DFT results

| Formula | Symmetry | Functional | Remark | Result |
|---|---|---|---|---|
| SrPd3Pt2 | P6/mmm, #191 | r2SCAN meta-GGA | - | nearest neighbours (Pd–Pt) 2.68 Å; nearest neighbours (Sr–Pt) 3.15 Å |
| iron tetrapolyvanadate (Fe2V4O13) | P2_1/c, #14 | r2SCAN+U shifted to the HSE06 gap | - | refractive index at long wavelengths 2.07; electronic permittivity 4.30; refractive index at 589 nm 2.17; birefringence at long wavelengths 0.044; birefringence at 589 nm 0.045; Abbe number 15 |
| LaCo2Al9 | P6/mmm, #191 | r2SCAN meta-GGA | - | electrons per atom (filled shells, Al 3p) 2.2; band centre from the Fermi level (filled shells, Al 3p) -4.09 eV |
| Ag5Au5Sn2 | C2/m, #12 | r2SCAN meta-GGA | - | resistivity times mean free path along worst axis 14.2 ×10⁻¹⁶ Ω m² |
| PbCoPuO6 | P-31c, #163 | r2SCAN+U | - | electron effective mass 14.00 m_e |
| C3H18ClLaNO13P3 | Cc, #9 | r2SCAN+rVV10 | - | mean Bader charge (N) -1.04 e; mean Bader charge (H) 0.45 e; mean Bader charge (La) 2.37 e; mean Bader charge (C) -0.38 e; mean Bader charge (P) 3.68 e; mean Bader charge (O) -1.43 e |
| WMoB2 | I4_1md, #109 | r2SCAN meta-GGA | metallic, and in good metals electrons carry most of the heat | bulk over shear modulus 1.57; longitudinal sound speed 7.24 km/s; transverse sound speed 4.25 km/s; mean sound speed 4.71 km/s; Debye temperature 645 K; minimum lattice thermal conductivity 1.8 W/(m K) |
| RhPd6Pt | P4/mmm, #123 | r2SCAN meta-GGA | - | sizes of spin moments (with spin-orbit coupling, Rh) 1.26 μB; sizes of spin moments (with spin-orbit coupling, Pt) 0.32 μB; net spin moment (with spin-orbit coupling) 3.86 μB per formula unit |
| Mg3PdAg | Cmcm, #63 | r2SCAN meta-GGA | - | formation energy -0.4 eV/atom |
| CaYFe2O6 | Pmn2_1, #31 | r2SCAN+U shifted to the HSE06 gap | - | refractive index at 589 nm (along a) 1.70; refractive index at 589 nm (along b) 2.77; refractive index at 589 nm (along c) 2.86 |
| Sr2Ca3Mg4 | P-3m1, #164 | r2SCAN meta-GGA | - | reflectance (450 nm) 57 %; reflectance (550 nm) 62 %; reflectance (633 nm) 65 %; reflectance (650 nm) 66 % |
| MnFeAl2 | Cmmm, #65 | r2SCAN meta-GGA | - | mean interband ε2 from 800 to 2500 nm 34 |
| ScRh4CuGa2 | P4/mmm, #123 | r2SCAN meta-GGA | - | interband ε2 (3 eV) 14; interband ε2 (5 eV) 9.6 |
| Ba3MnMo2O9 | C2 | r2SCAN+U | - | volume 14 Å³/atom |
| Ra2SrCl6 | Immm, #71 | r2SCAN+rVV10 | - | distance to the next valence band 0.00 eV |
| Ta4CoRh | P4/mcc | r2SCAN meta-GGA | - | resistivity times mean free path along worst axis 19.3 ×10⁻¹⁶ Ω m² |
| LiCaGaN2 | P2_1/c, #14 | r2SCAN meta-GGA | - | elastic constant (C44) 95.9 GPa; elastic constant (C55) 98.5 GPa; elastic constant (C66) 101 GPa; elastic constant (C15) 8.6 GPa; elastic constant (C25) 14.8 GPa; elastic constant (C35) -8.2 GPa |
| Zn2Ta2O7 | C2/c, #15 | r2SCAN meta-GGA | - | electron effective mass 1.90 m_e |
| Pu3PbH | Pm-3m | r2SCAN meta-GGA | - | states at the Fermi level 2.42 per eV per atom |
| Tl5TaS4Cl2 | Amm2 | r2SCAN+rVV10 shifted to the HSE06 gap | - | calculated onset above band gap 0.41 eV; onset of direct absorption at 10 per μm 3.25 eV; direct absorption at 589 nm 0.00 per μm; efficiency of an ideal solar cell 0.5 μm thick by direct absorption 7.0 % |
| Ag3SbSe4 | I-42m, #121 | r2SCAN+rVV10 | - | interband ε2 (3 eV) 8.3; interband ε2 (5 eV) 5.3 |
| Ti2Mn2Fe2GeSi | P-4m2 | r2SCAN meta-GGA | metallic, and in good metals electrons carry most of the heat | bulk over shear modulus 2.84; longitudinal sound speed 5.35 km/s; transverse sound speed 2.62 km/s; mean sound speed 2.94 km/s; Debye temperature 369 K; minimum lattice thermal conductivity 1.1 W/(m K) |
| Rb3Sc2USe6 | C2/m | r2SCAN+rVV10 | - | mean Bader charge (Rb) 0.78 e; mean Bader charge (Sc) 1.82 e; mean Bader charge (U) 1.86 e; mean Bader charge (Se) -1.30 e |
| Y2VMoSi2C | Cm, #8 | r2SCAN meta-GGA | - | colour CIELAB (L*) 76; colour CIELAB (a*) 1; colour CIELAB (b*) 3; colour CIELAB (C*) 3 |
| MgAu2Ga2 | P6_3/mmc, #194 | r2SCAN meta-GGA | - | unscreened plasma energy of free electrons 7.42 eV; least unscreened plasma energy over polarisations 7.12 eV; lowest plasmon 9.30 eV; plasmonic quality −ε1/ε2 at 633 nm 1.0; sunlight absorbed by an opaque piece 23 %; daylight through a 10 nm film 26 % |
| Pd6Cu5Ag | Cmmm | r2SCAN meta-GGA | - | mean interband ε2 from 800 to 2500 nm 23 |
| Fr5CuBi2 | R-3m, #166 | r2SCAN+rVV10 | - | energy above hull 28 meV/atom; density 6.99 g/cm³; formation energy with spin-orbit coupling -0.385 eV/atom |
| Sn2TeSe6 | C2/m, #12 | r2SCAN+rVV10 | - | electron mass within layers 0.32 m_e; electron density of states mass 0.72 m_e; effective density of conduction states at 300 K 1.5e+19 per cm³; distance to the next conduction band 0.26 eV; hole mass 0.55 m_e; hole mass within layers 0.44 m_e |
| AgBi2S3Cl | P2_1/m, #11 | r2SCAN meta-GGA | - | mean Bader basin volume (Ag) 18.3 Å³; mean Bader basin volume (Bi) 22.5 Å³; mean Bader basin volume (S) 24.9 Å³; mean Bader basin volume (Cl) 27.5 Å³ |
| perovskite CaCrO3 | - | r2SCAN+U | - | electron effective mass 9.80 m_e |
| Sc4Ru3Ag | R-3m | r2SCAN meta-GGA | - | colour CIELAB (L*) 72; colour CIELAB (a*) -1; colour CIELAB (b*) 4; colour CIELAB (C*) 4 |
| Zr5Ga2Ge | I4/mcm, #140 | r2SCAN meta-GGA | - | electrons per atom (filled shells, Ge 4s) 1.4; band centre from the Fermi level (filled shells, Ge 4s) -8.85 eV; electrons per atom (filled shells, Ge 4p) 3.2; band centre from the Fermi level (filled shells, Ge 4p) -2.72 eV |